Calculated properties

Task: estimate the DD-PBE0 on HSE06 geometries result for a Zn atom occupying a Ga lattice site next to a Mg atom occupying a Ga lattice site in wurtzite GaN (P63mc) (charge -1, spin 1/2, about C1 symmetry, nucleus: Ga with 4 N at 1.94 to 1.96 Å, 4.86 Å from the atom with the most spin).
Answer: nuclear quadrupole coupling constant (NQCC) of gallium-69 -3.64 MHz and local spin population from Voronoi analysis 0.004 electrons

Task: estimate the r²SCAN-D4/SMD//B3LYP-D4 result for the aqueous cleavage of the Ga-Sb bond of Ga(OH)2(H2O)-SbH2 (a cluster model of GaSb) by HBr (3 further explicit waters, etchant at 1 mol/L, its parts already together, a path on which the metal first binds the new group) (remark: this method missed its lab check; includes the metal's uptake of water; the metal may hold too few waters).
Answer: relative Gibbs energy of the post-reaction complex (25 °C, separated reactants as zero) -22.8 kJ/mol

Task: estimate the DFT-r2SCAN result for an ordered substitutional alloy with Be occupying 1/8 of the Al sites in Al1 N1 (P63mc) (B4 parent lattice, cell formula Al7BeN8, cell symmetry P3m1, total charge 0, tensile axis [0001], uniaxial stress conditions) (remark: the cell distorts with no load, and only one orientation of that was followed).
Answer: Al-N bond length (most elongated bond of this type) under a tensile strain of 0% 1.885 Å, Al-N bond length (most elongated bond of this type) under a tensile strain of 1% 1.893 Å, Al-N bond length (most elongated bond of this type) under a tensile strain of 2.5% 1.906 Å, Al-N bond length (most elongated bond of this type) under a tensile strain of 5% 1.934 Å, Al-N bond length (most elongated bond of this type) under a tensile strain of 7.5% 1.970 Å and Al-N bond length (most elongated bond of this type) under a tensile strain of 10% 2.013 Å

Task: estimate the r²SCAN ΔSCF on r²SCAN+rVV10 geometries result for a Ru atom (bonded to 10 C) of intact adsorbed RuCp2 on bare monoclinic HfO2(001) (coverage 0.95 per nm²) (remark: not checked against measurements; the surface is metastable, as it has a lower form; a bond of the surface opens; less sure for a transition metal in a compound).
Answer: core-level Ru 3d5/2 binding-energy shift (relative to Ru bonded to 10 C in gaseous RuCp2) 0.58 eV, initial-state part of the Ru 3d5/2 shift (relative to Ru bonded to 10 C in gaseous RuCp2) 1.64 eV and final-state (screening) part of the Ru 3d5/2 shift (relative to Ru bonded to 10 C in gaseous RuCp2) -1.06 eV

Q: What does PBE0-D3(BJ)/SMD//B3LYP-D4 give for the hydrolytic cleavage of Si(CH3)(OH)2-OSi(OH)3 (model cluster for low-k SiOCH) at its Si–O bond with the aid of NH3 in aqueous medium (3 added explicit waters, c(etchant) = 1 mol/L, along the associative path) (remark: this method missed its lab check)?
A: The Gibbs energy change ΔG for forming the prereaction complex from the separated reactants at 25 °C is -0.6 kJ/mol, the relative Gibbs energy of TS1 (Si-O formation, 25 °C, separated reactants taken as zero) is 62.4 kJ/mol, the Gibbs energy of the addition intermediate at 25 °C measured from the isolated reactants is 56.7 kJ/mol, the G(TS2) − G(separated reactants) for the Si–O bond-breaking step at 25 °C is 69.9 kJ/mol and the relative Gibbs energy of the post-reaction complex (25 °C, separated reactants as zero) is 15.6 kJ/mol.

Task: estimate the G0W0@ωB97X-D3(BJ)//ωB97X-D3(BJ) result for gaseous In(Me-amd) (name: (N,N'-dimethylacetamidinato)indium) (remark: not checked against measurements).
Answer: vertical ionization energy from occupied level 8 (counted from the HOMO, degenerate levels as one) 14.2 eV, vertical ionization energy from occupied level 9 (counted from the HOMO, degenerate levels as one) 14.5 eV, vertical ionization energy from occupied level 10 (counted from the HOMO, degenerate levels as one) 15.4 eV, vertical ionization energy from occupied level 11 (counted from the HOMO, degenerate levels as one) 16.0 eV, vertical ionization energy from occupied level 12 (counted from the HOMO, degenerate levels as one) 17.0 eV and vertical ionization energy from occupied level 13 (counted from the HOMO, degenerate levels as one) 20.9 eV

Task: estimate the DFT-HSE06 result for interstitial Ag in zinc-blende CdS (F-43m).
Answer: nearest-neighbor Ag-S distance (charge state +1) 2.58 Å

Task: estimate the r²SCAN+rVV10 result for Sn-doped monoclinic HfO2 (P21/c) with 6.25% of cation sites substituted (on a (111) polar-phase template at +2% epitaxial strain, in its own energetically favored orientation, one Hf30Sn2O64 quasirandom configuration).
Answer: average biaxial film stress σ_f (compressive negative) -2.4 GPa

Q: What does DFT-HSE06 give for an As atom (bonded to 2 Ga at 2.52 to 2.57 Å and 1 As at 2.53 Å; 0.0 Å from the defect's centre; 0.7 Å into the GaAs from the interface) at an As dangling bond (backed by two Ga and one As) (charge -1; 0.7 Å into the GaAs from the interface) in a stack of Al2O3 on As-terminated GaAs(001) (remark: one small model of the interface)?
A: The ground-state intrinsic atomic orbital (IAO) charge on the arsenic atom is -0.09 e.

Task: estimate the LAK on r²SCAN geometries result for an In atom (bonded to 5 O; 3.88 Å from the defect) at an O vacancy holding two H (charge 0; as two H on metals; the missing O was bonded to 3 Ga; nearest metals Ga at 2.0 Å, Ga at 2.1 Å, Ga at 2.5 Å, Ga at 3.4 Å and In at 3.5 Å) in amorphous In-Ga-O with In:Ga = 1:5 (remark: such values missed their lab check, which had only other elements; a learned potential made the glass).
Answer: quadrupole coupling constant C_Q of ¹¹⁵In -297 MHz

Task: estimate the transition-state theory on HSE06-D3(BJ)//r²SCAN+rVV10 result for the etch step (*Si)SiF3 + Cl(g) → *Si• + SiClF3(g) (Cl• breaking the last Si-Si back bond; once the site has reacted with 2 F2) on mono-F-terminated Si(100)-(2×1) (one F bonded to each dimer atom) (surface area of 1.18 nm² per cell) (remark: this method missed its lab check on barriers; a barrierless path may exist; its electronic state is in doubt; semilocal DFT tends to lower or remove radicals' barriers).
Answer: log10 k (k in s⁻¹) at 25 °C, starting from the adsorbed state 5.7

Q: What does TASK on r²SCAN geometries give for anatase TiO2 (I41/amd) with Ta on 3.12% of the Ti sites (9.1×10²⁰ cm⁻³) (periodic array of neutral dopants, at the undoped r2SCAN lattice, no spin-orbit coupling) (remark: not checked against measurements)?
A: The electron–dopant scattering potential (rms matrix element × cell volume) for states 0.66 Å⁻¹ apart and 0.12 eV from the band edge is 6 eV Å³.

Q: What does r²SCAN on HSE06 geometries give for a Si atom occupying an Al lattice site in theta-Al2O3 (charge 0, spin 1/2, on the Al site with 4 O at a mean 1.77 Å, about C1 symmetry, nucleus: Al with 4 O at 1.77 to 1.83 Å, 2.56 Å from the atom with the most spin) (remark: this charge is never the stable one)?
A: The ²⁷Al nuclear quadrupole coupling constant (NQCC) is 5.71 MHz and the local spin population from Voronoi analysis is 0.164 electrons.

Task: estimate the DD-PBE0 on HSE06 geometries result for the F interstitial next to a Ge vacancy in diamond-cubic Ge (charge state -1, total spin S = 1, near-Cs symmetry, experimental lattice constants) (remark: the ground state is unsure; probably depends on the cell's size).
Answer: total fluorine spin population 0.05 electrons and total germanium spin population 1.95 electrons

Q: What does harmonic transition-state theory on rev-vdW-DF2 give for the reaction Ru(CH2CHCHCH2)(PhEt)* → Ru(PhEt)* + CH2CHCHCH2* on Ru(0001) precovered with 7.5 H per nm² (1.59 nm² cell, PhEt: ethylbenzene) (remark: this method missed its lab check on clean surfaces' barriers; a bond is so stretched that an adsorbate may be little more than its pieces; the barrier may be far too high, as the path may not begin at the reactant's lowest pose; DFT didn't follow the whole path; may be too fast, as any rise to the separated fragments isn't counted)?
A: The log10 of the forward rate coefficient in s⁻¹ at 200 °C is 0.7, the log10 of the forward rate coefficient in s⁻¹ at 300 °C is 2.7 and the log10 of the forward rate coefficient in s⁻¹ at 400 °C is 4.1.

Task: estimate the DFT-r2SCAN result for a Si dangling bond (backed by three O) near the interface of SiO2 on Si0.75Ge0.25(110) strained to Si (4.3 Å into the amorphous SiO2 from interface 2, total charge 0, reaction: Si• + H2O → Si-OH + H) (remark: one path at one site in one model; an end point may not be fully relaxed; r2SCAN's zero-point terms may not suit the hybrids; not checked against measurements).
Answer: apparent activation energy relative to the separated neutral dangling bond and gas-phase H2O 0.02 eV

Task: estimate the DFT-HSE06 result for a Ta atom occupying a Hf lattice site next to an Al atom occupying a Hf lattice site in ordered Hf0.5Zr0.5O2 (Pc) (polar orthorhombic phase, Hf and Zr in alternate (001) planes, charge +1, spin 1/2, about C1 symmetry, nucleus: Hf with 7 O at 2.02 to 2.47 Å, 2.47 Å from the atom with the most spin) (remark: the isotropic part lacks core polarization).
Answer: principal component of A(¹⁷⁷Hf) with the smallest absolute value -8.60 MHz, hafnium-177 hyperfine interaction tensor eigenvalue with the middle absolute value -9.25 MHz and principal component of A(¹⁷⁷Hf) with the largest absolute value -9.52 MHz

Q: What does LAK on r²SCAN geometries give for wurtzite CdS (P63mc) with Ga on 1.39% of the Cd sites (2.8×10²⁰ cm⁻³) (periodic array of neutral dopants, at the undoped r2SCAN+rVV10 lattice, no spin-orbit coupling) (remark: the same calculation in HSE06 missed its lab check)?
A: The rigid-band optical mass m*_opt along c of the undoped crystal at matched electron density is 0.300 m0 and the optical effective mass perpendicular to the c axis (undoped host, rigid bands, same electron concentration) is 0.325 m0.

Task: estimate the DD-r²SCAN result for a Si vacancy defect next to a P atom occupying a Si lattice site in 4H-SiC (P63mc) (on a hexagonal Si lattice site and a quasi-cubic Si lattice site, respectively, total spin moment 2 μB in the -1 charge state and 1 μB in the -2 charge state) (remark: from an extrapolated curve; such barriers missed their lab check, and real ones can be far lower).
Answer: classical barrier to electron trapping by the defect in charge state -1, from configuration-coordinate curves 0.38 eV

Q: What does PBEsol on rescaled r²SCAN geometries give for Al1 Os1 (Pm-3m) (remark: not checked against measurements)?
A: The bulk Sharvin conductance per unit area in the [1-10] direction at 300 K is 1.37 ×10¹⁵ S/m².

Task: estimate the r²SCAN ΔSCF result for Ca on Ga's site next to interstitial Li in β-Ga2O3 (C2/m) (charge 0, on the Ga site with 6 O at 1.94 to 2.07 Å, atom: Li with 3 O at 1.74 to 1.80 Å and 3 Ga at 2.36 to 2.51 Å, part of the defect) (remark: such values missed their lab check, which had only other elements).
Answer: Li 1s XPS chemical shift vs. Li on the Ga site (q = -2) 1.54 eV, initial-state contribution to the Li 1s core-level shift relative to substitutional Li on the Ga site in charge state -2 2.00 eV and Li 1s XPS shift due to final-state effects (referenced to lithium substituting for gallium in the -2 charge state) -0.46 eV

Task: estimate the ωB97X-D3(BJ) result for the gas-phase formation of SiH2(NH2)2 and HI from SiH2INH2 and NH3 by protonolysis.
Answer: ΔS_r(T = 298 K, P = 1 bar) -4.2 J/(mol K) and ΣZPE(products) − ΣZPE(reactants) -10.3 kJ/mol

Q: What does r²SCAN+rVV10//rev-vdW-DF2 give for the reaction HCl* → Cl* + H* on Si-terminated TaSi2(10-12) precovered with 5.9 Si per nm² (1.53 nm² cell) (remark: not checked against measurements; the search may have missed a lower arrangement of the layer)?
A: The Δ_rE for separately adsorbed species is -1.40 eV.

Task: estimate the PBE0-D3(BJ)//ωB97X-D3(BJ) result for the gas-phase VCl4 + AlI3 ligand-exchange product complex before dissociation into VCl3I and AlClI2 (multiplicity = 2) (remark: not checked against measurements).
Answer: enthalpy minus the summed enthalpies of the isolated reactants, all at 298 K -64.0 kJ/mol

Q: What does RPBE give for an As_2O≡Ga• centre near the interface of Al2O3 on cation-terminated In0.5Ga0.5As(001) (0.5 Å into the In0.5Ga0.5As from interface 1, the upper cation-terminated (001) face of In0.5Ga0.5As against Al2O3, total charge 0, reaction: Ga-H + HF → Ga-F + H2) (remark: one path at one site in one model; not checked against measurements)?
A: The initial-state energy relative to the isolated neutral passivated site and gas-phase HF is 0.05 eV, the E_TS − [E(neutral passivated site) + E(HF, gas)] is 0.51 eV, the energy of the reaction end point, taking the isolated charge-neutral passivated site plus HF(g) as zero is -0.48 eV and the ΔE of reaction, isolated reactants to isolated products is -0.79 eV.

Q: What does r²SCAN ΔSCF give for an O atom (bonded to 1 Al at 1.76 Å and 2 Mo at 2.06 to 2.10 Å; 3.6 Å from the defect's centre; 1.9 Å into the amorphous Al2O3 from the electrode's outer plane) at interstitial C (in the electrode's outer plane) in a stack of amorphous Al2O3 between Mo(110) electrodes with 6.2 more O per nm² (remark: atoms' shifts narrowly missed their lab check; one small model of the interface; the stack has a lower, rebuilt form; includes a wider rearrangement of the stack)?
A: The defect-induced shift in the O 1s binding energy of the same atom is -0.67 eV.

Task: estimate the r²SCAN on r²SCAN+rVV10 geometries result for a C atom (bonded to 3 H and C; one of 4 alike) of intact adsorbed Hf(NEtMe)4 on bare Mo(110) (coverage 0.65 per nm²).
Answer: initial-state Bader charge of C (no core hole) 0.00 e and difference between the highest and lowest initial-state C 1s shifts of like atoms 0.22 eV

Task: estimate the DFT-r2SCAN result for Cl migration along the Ti-terminated Rh(111)/TiN(111) coincidence interface (16:13 coincidence cell, rotation angle 13.9°, TiN strained by -0.4% and -0.4%) (remark: this method missed its lab check; an idealized interface).
Answer: E_m of the substitutional Cl–Rh vacancy pair along [-101] 2.87 eV, E_m of the substitutional Cl–Rh vacancy pair along [1-21] 2.87 eV, Cl interstitial(cy) migration barrier along [-101] 1.97 eV and Cl interstitial(cy) migration barrier along [1-21] 1.97 eV

Q: What does HSE06-D3//r²SCAN+rVV10 give for hexafluorobutadiene adsorbed on bare hexagonal La2O3(0001) (coverage 0.83 per nm², reacted: split into 3 × F (on La) and C4F3 (on La and O), 3 C-F bonds opened) (remark: not checked against measurements; other products may be lower)?
A: The ΔE_ads, reactive, from the gas phase (exothermic < 0) is -5.26 eV.

Task: estimate the r²SCAN+rVV10//rev-vdW-DF2 result for the reaction Al(N(CH3)2)2(Me-amd)* → Al(N(CH3)2)2* + Me-amd* on Al/Cu-terminated η2-CuAl(001) (axes b < c < a) (Me-amd: N,N'-dimethylacetamidinate) (remark: the same calculation in rev-vdW-DF2 missed its lab check; the barrier may be too low, as DFT didn't follow the whole path).
Answer: forward activation barrier from the adsorbed reactant 0.99 eV and transition-state energy relative to the gas-phase reactant -2.37 eV

Q: What does r²SCAN with a full core hole give for an O atom (neighbours Zn at 1.87 Å (which has 4 O), Zn at 2.00 Å (4 O), Zn at 2.04 Å (4 O), Zn at 2.05 Å (4 O)) in amorphous Ga-Zn-O with Ga:Zn = 1:5 (defect-free quenched configuration #7, spectral broadening 1 eV, measured ZnO peak used as the energy calibration standard) (remark: such values missed their lab check; a learned potential made the glass)?
A: The onset energy of the oxygen K-edge NEXAFS spectrum at the 0.25 Mb level is 531.77 eV, the normalized first moment of the O K-edge XAS spectrum over 528–548 eV is 539.00 eV, the 1st peak energy in O K-XANES (of 4 peaks) is 533.6 eV, the photon energy of O K-edge absorption peak 2 of 4 is 537.6 eV, the energy of the 3rd of 4 absorption maxima at the oxygen K edge is 540.6 eV and the position of the 4th of 4 absorption peaks at the O K edge is 544.8 eV.

Q: What does RPBE give for a single Ge adatom on θ-TaN(0001), with a full layer of NH in the places of the next N (remark: the same calculation in r2SCAN+rVV10 missed its lab check on barriers; an idealized termination)?
A: The ΔE_hop, easy direction is 0.447 eV.